Ba2IrSi (P-3m1); DFT-r2SCAN; reflectance at a wavelength of 450 nm 41 %; reflectance at a wavelength of 550 nm 45 %; reflectance at a wavelength of 633 nm 44 %; reflectance at a wavelength of 650 nm 44 %
LiSrMoF6 (P312, trigonal); r2SCAN+U; Mo atomic magnetic moment μ(Mo) 1.75 μ_B; F atomic magnetic moment μ(F) 0.03 μ_B
Ba2SmMoO6 (P-1, triclinic); DFT-HSE06 (remark: 4f levels left out); theoretical electronic band gap 1.24 eV
NiMnTe4 (P2/m, monoclinic); r2SCAN+rVV10; mean atoms-in-molecules (AIM) basin volume for Ni 12.6 Å^3; mean atoms-in-molecules (AIM) basin volume for Mn 12.4 Å^3; mean atoms-in-molecules (AIM) basin volume for Te 30.5 Å^3
MoCoP (P-62m, hexagonal); DFT-r2SCAN; C_abs/V of a small sphere in water (400–700 nm) 11 μm²/μm³; C_abs/V of a small sphere in water (700–1350 nm) 3.8 μm²/μm³
Hf3Zr2In (Cmmm, orthorhombic); DFT-r2SCAN; density of states at the Fermi level 1.05 per eV per atom
Sr2Mg5Al5 (Pmmm, orthorhombic); DFT-r2SCAN; elastic stiffness C44 30.7 GPa; elastic stiffness C55 34.7 GPa; elastic stiffness C66 31.1 GPa
Eu2TeF2 (I4/mmm, tetragonal); DFT-r2SCAN; Te 5p orbital occupancy per atom 4.6; centroid of the occupied Te 5p PDOS (E_VBM = 0) -3.23 eV; F 2p orbital occupancy per atom 5.5; centroid of the occupied F 2p PDOS (E_VBM = 0) -7.62 eV
Fe2CoIr5 (I4/mmm, tetragonal); DFT-r2SCAN; shortest Co–Ir distance 2.66 Å; shortest Fe–Ir distance 2.66 Å; first-neighbor distance r(Ir–Ir) 2.66 Å
VPd4Al (P4/mmm, tetragonal); DFT-r2SCAN; formation energy -0.52 eV/atom
InSn4S5 (I4/m); DFT-r2SCAN; S 3p orbital occupancy per atom 4.6; DOS-weighted average of E − EF over occupied S 3p states -3.90 eV
Y3ZnC (Pm-3m, cubic); DFT-r2SCAN; plasma frequency 2.00 eV; Fermi-surface rms average of vF 2.93 ×10⁵ m/s; figure of merit ρ0λ 38.6 ×10⁻¹⁶ Ω m²; transport spin polarisation -89 %
Cu5PdS4 (Pmmn, orthorhombic); DFT-r2SCAN; density of states at the Fermi level 0.48 per eV per atom
ordered CaPd2Sb1.5As0.5 (P-4m2, tetragonal); DFT-r2SCAN; real part of the dielectric function at 633 nm -8.1; absorptive part ε2 of the complex permittivity for 633 nm light 8.3
Na2LiBiMg2O6 (C2/m, monoclinic); DFT-r2SCAN; magnitude of CQ(Li) 0.060 MHz; position of the highest-frequency peak in the lithium NQR spectrum 0.033 MHz; Vzz(Bi) 9.30 ×10²¹ V/m²; Bi-site field-gradient asymmetry parameter 0.03; magnitude of CQ(Bi) 94.9 MHz; position of the highest-frequency peak in the bismuth NQR spectrum 15.8 MHz
Ni6RuPt (P4/mmm, tetragonal); DFT-r2SCAN; Vzz(Ru) 0.72 ×10²¹ V/m²; Ru-site field-gradient asymmetry parameter 0.00; magnitude of CQ(Ru) 8.02 MHz; position of the highest-frequency peak in the ruthenium NQR spectrum 2.41 MHz